Ir$_{2}$NiHf (#123) was studied in DFT-r2SCAN, where its ΔH$_{f}$ equals -0.72 eV/atom.
Within DFT-r2SCAN, TaP$_{2}$O$_{8}$ (#62) is found to have an electron density-of-states effective mass of 6.8 m_0, an effective conduction band density of states (300 K) of 4.5e+20 cm^-3, an energy of the next same-spin conduction band above the lowest conduction band of 0.00 eV, an absolute energy difference between the majority- and minority-spin conduction band edges of 3.49 eV, a m$_{h}$* of 7.1 m_0 and a hole DOS effective mass of 5.5 m_0.
KMn2Cr3Te8 (C2/m) was studied in DFT-HSE06, where its calculated band gap equals 0.00 eV.
Within DFT-r2SCAN, BaMg2Ga4Al (R-3m) is found to have a Mg quadrupolar coupling constant C$_{Q}$ (absolute value) of 1.72 MHz, a maximum magnesium nuclear quadrupole resonance (NQR) frequency of 0.516 MHz, an electric field gradient V$_{zz}$ at Al of -2.67 ×10²¹ V/m², an electric field gradient asymmetry η at the aluminum nucleus of 0.00, an Al quadrupolar coupling constant C$_{Q}$ (absolute value) of 9.46 MHz and a maximum aluminum nuclear quadrupole resonance (NQR) frequency of 2.84 MHz.
anti-K2NiF4-type K$_{4}$OBr$_{2}$ was studied in r2SCAN+rVV10, where its electron density-of-states effective mass equals 0.42 m_0, its effective conduction band density of states (300 K) equals 6.8e+18 cm^-3, its energy distance from the lowest conduction band to the next equals 1.70 eV, its m$_{h}$* equals 1.8 m_0, its hole DOS effective mass equals 6.4 m_0 and its effective DOS N$_{v}$ (T = 300 K) equals 4.1e+20 cm^-3.
Within DFT-r2SCAN, FeNi$_{3}$S$_{4}$ (#215) is found to have a C11 of 108 GPa, a C12 of 27.3 GPa and a C44 of 19.3 GPa.
VTiO$_{4}$ (#14) was studied in r2SCAN+U, where its ratio of bulk modulus to shear modulus equals 2.02, its longitudinal elastic wave velocity (v$_{l}$) equals 9.65 km/s, its transverse elastic wave velocity v$_{t}$ equals 5.27 km/s, its average speed of sound equals 5.88 km/s, its characteristic Debye temperature Θ equals 809 K and its glass limit of κ$_{lat}$ equals 2.4 W/(m K).
Within DFT-r2SCAN, AgMg$_{12}$Sc$_{3}$ (#123) is found to have a mean Bader charge on scandium atoms of 0.86 e, a mean Bader charge on magnesium atoms of 0.08 e and a mean Bader charge on silver atoms of -3.59 e.
Within r2SCAN+U, FeTi5(PO4)6 (P1) is found to have an electric field gradient V$_{zz}$ at Fe of -17.1 ×10²¹ V/m² and an electric field gradient asymmetry η at the iron nucleus of 0.44.
SrMgGe (P4/nmm) was studied in DFT-r2SCAN, where its volume per atom equals 26.2 Å3/atom.
Within r2SCAN+rVV10, C$_{10}$H$_{14}$CuN$_{4}$O$_{12}$ (#2) is found to have an effective DOS N$_{v}$ (T = 300 K) of 7.9e+20 cm^-3, a splitting between the top valence band and the next same-spin band of 0.45 eV and an absolute energy difference between the majority- and minority-spin VBMs of 0.07 eV.
RaLi$_{4}$As$_{2}$ (#166) was studied in DFT-r2SCAN, where its volume per atom equals 21.5 Å3/atom.
Within DFT-r2SCAN, Ga$_{6}$NiBa (#123) is found to have a hyperbolic window width of 0.00 eV and an avg. Im ε$_{inter}$ for λ from 800 to 2500 nm of 38.
Within DFT-r2SCAN, AgPm$_{3}$O$_{6}$ (#2) is found to have an electron band mass of 1.70 m_0.
Within r2SCAN+rVV10 shifted to the HSE06 gap, C20H26N4O6 (P-1) is found to have an index of refraction at 52° to the b-axis for a wavelength of 589 nm of 1.50, an index of refraction at 30° to the a-axis for a wavelength of 589 nm of 1.78 and a n at 589 nm along the indicatrix axis 42° from the crystallographic c axis of 1.83.
GaCoTlO$_{4}$ (#74) was studied in r2SCAN+U shifted to the HSE06 gap, where its static refractive index n(0) equals 2.16, its high-frequency relative permittivity equals 4.67, its refractive index n (λ = 589 nm) equals 2.29, its birefringence Δn at long wavelengths equals 0.020, its optical birefringence at 589 nm equals 0.030 and its optical absorption edge at 1 μm⁻¹ (direct transitions only) equals 2.46 eV.